First-principles data

YZnSn (P63/mmc) was studied in r²SCAN+rVV10, where its V/N equals 22.8 Å3/atom.
Within evGW0, YInSe2 (R-3m) is found to have a computed energy band gap of 1.70 eV.
The (10-10) facet of NiAs-type IrSn was studied in r2SCAN, where its E_vac − EF equals 4.50 eV.
The (103) facet of inverse spinel NiAl2O4 (Imma) was studied in r²SCAN+U (remark: may be polar), where its surface energy γ equals 1.83 J m⁻².